Calculated properties

| crystal | system | method | remark | result |
|---|---|---|---|---|
| fluorinated monoclinic HfO2(-111), with 18.3 F per nm², after adding 3.1 HF per nm² | one impact of a neutral 25 eV Ar atom, incident along the normal, aimed at a point 0.1 Å from the highest Hf atom, on a line that passes 0.82 Å from F 1.7 Å above the top and 0.10 Å from Hf at the top, slab at 0 K | PBEsol on r²SCAN geometries | not checked against measurements; a longer run might end differently; one trajectory, not a mean | lasting energy change (of the relaxed slab and whatever left it, at rest, over the untouched slab and the free projectile) 1.42 eV |
| rearranged form of amorphous Si3N4 with F and NH | one impact of a neutral 25 eV He atom, incident along the normal, aimed at a point 0.1 Å from the highest Si atom, on a line that passes 0.69 Å from F 0.6 Å above the top and 0.10 Å from Si 0.8 Å below the top, slab at 0 K | PBEsol on r²SCAN geometries | not checked against measurements; one trajectory, not a mean; a learned potential made the glass | lasting energy change (of the relaxed slab and whatever left it, at rest, over the untouched slab and the free projectile) 2.41 eV |
| Cl-terminated Si(100)-(2×1) (one Cl per dimer atom) | one impact of a neutral 25 eV Xe atom, incident along the normal, aimed at a point 0.1 Å from the highest Si atom, on a line that passes 0.75 Å from Cl 1.9 Å above the top and 0.10 Å from Si at the top, slab at 0 K | PBEsol on r²SCAN geometries | not checked against measurements; one trajectory, not a mean | lasting energy change (of the relaxed slab and whatever left it, at rest, over the untouched slab and the free projectile) 4.33 eV |
| α-quartz SiO2(0001) with 9.7 geminal silanols per nm², after 9.7 exchanges per nm² of OH for Cl | one impact of a neutral 25 eV Ar atom, incident along the normal, on a line that passes 1.93 Å from Cl 0.7 Å above the top and 0.54 Å from O 1.4 Å below the top, slab at 0 K | r2SCAN meta-GGA | not checked against measurements; a longer run might end differently; one trajectory, not a mean; too near zero to tell its sign | lasting energy change (of the relaxed slab holding the Ar and whatever left it, at rest, over the untouched slab and the free projectile) -0.03 eV |